DFT results

| formula | space group | method | net spin moment [μ_B/atom] |
|---|---|---|---|
| CCsNpO5 | No. 194 | r2SCAN+U | 0.2 |
| GeSe4Y6 | No. 63 | r2SCAN+rVV10 | 0.1 |
| InK3Np2S6 | No. 12 | r2SCAN+rVV10 | 0.7 |
| NpO12Y6 | No. 148 | r2SCAN+U | 0.1 |
| IrRuV2 | No. 71 | DFT (r2SCAN) | 0.0 |
| Ba6MgAl | I4/mmm | DFT (r2SCAN) | 0.0 |
| CrNa2NpSe4 | No. 10 | DFT (r2SCAN) | 0.9 |
| Sc2ZrAl | I-4m2 | DFT (r2SCAN) | 0.0 |
| Sb2Sc7Te2 | No. 44 | DFT (r2SCAN) | 0.0 |
| Cl8Li5Mn | No. 65 | r2SCAN+U | 0.0 |
| Al2CoNTa3 | No. 227 | DFT (r2SCAN) | 0.0 |
| Tl2Cu2CrSe4 | C2/m | DFT (r2SCAN) | 0.3 |